Calculated properties

Compound & System & Method & Remark & Result \\
\hline
free-standing HfO₂ slab (parent phase: polar orthorhombic Pca21, orientation: (111), cation layers: 8) & polar axis ∥ c, H₂O adsorbed on both sides (4 per side per 45 Å² cell), the positive side losing 1 H⁺ per cell to the negative side & one-shot HSE06 on r2SCAN+rVV10 orbitals and geometries & not checked against measurements; some molecules are loosely bound and turn easily; sensitive to the arrangement of H; the k-mesh can miss a band edge & ionization potential (IP) on the positive-polarization side 6.94 eV; ionization potential of the negatively polarized surface 5.75 eV \\
slab model of the monoclinic ZrO₂ (010) surface (P21/c, free-standing, 6 cation layers) & 2 H₂O adsorbed on each surface per 27 Å² cell & one-shot HSE06 on r2SCAN+rVV10 orbitals and geometries & not checked against measurements; sensitive to the arrangement of H; the k-mesh can miss a band edge & IE (higher-E_vac face) 6.86 eV; ionisation energy I measured to the lower of the slab's two vacuum levels 6.32 eV; E_vac − E_CBM at the surface with the higher vacuum level 1.41 eV; electron affinity of the surface with the lower vacuum level 0.87 eV; theoretical band gap E_g (counting any surface states) 5.45 eV \\
free-standing Hf₀.₅Zr₀.₅O₂ slab (parent phase: polar orthorhombic Pca21, orientation: (101), cation layers: 8) & polar c axis, layer-by-layer Hf/Zr ordering, OH⁻ and H⁺ adsorbed on the positive and negative faces respectively, each at 2 per 37 Å² & one-shot HSE06 on r2SCAN+rVV10 orbitals and geometries & this method missed its lab check; it may have no barrier to the lower form; sensitive to the arrangement of H; only metastable; the k-mesh can miss a band edge & ionisation potential from the bulk valence band maximum at the positively polarised face 6.61 eV; ionization energy from the bulk VBM at the negative polar surface 6.04 eV \\